Calculated properties

Within TASK, an As vacancy with 2 added F near the interface of Al<sub>2</sub>O<sub>3</sub> on As-terminated GaAs(001) (0.7 Å deep in GaAs, interface 1, top As-terminated GaAs(001)/Al<sub>2</sub>O<sub>3</sub> interface) (remark: one site in one model; a metastable level in HSE06; includes a wider rearrangement of the stack; the defect moves or rebonds away from this site; the same calculation in HSE06 missed its lab check) is found to have a +1/0 trap level above the GaAs valence band edge of 1.03 eV.

O-vacancy defect near the interface between HfO<sub>2</sub> and GaAs(110) (interface 1 (HfO<sub>2</sub> on the upper (110) face of GaAs), 0.0 Å into GaAs, bonded to 1 Ga + 1 Hf) was studied in DFT-HSE06 (remark: one site in one model; a metastable level; this method missed its lab check), where its +2/+1 trap level above the GaAs valence band edge equals 0.04 eV, its CTL (+2/+1) depth below the GaAs CBM equals 1.21 eV, its +2/+1 trap level above the valence band edge of amorphous HfO<sub>2</sub> equals 3.53 eV, its E<sub>C</sub> − E<sub>t</sub> (+2/+1, a-HfO<sub>2</sub>) equals 2.02 eV, its 0/-1 trap level above the GaAs valence band edge equals 1.24 eV and its CTL (0/-1) depth below the GaAs CBM equals 0.01 eV.